Calculated properties

When UWO5 (P2221) is calculated with r2SCAN, the highest magnetic moment on any atom is 1.29 μ_B, the volume magnetization μ0M is 0.00 T and the E(lowest non-FM order) − E(FM) is -31 meV per magnetic atom.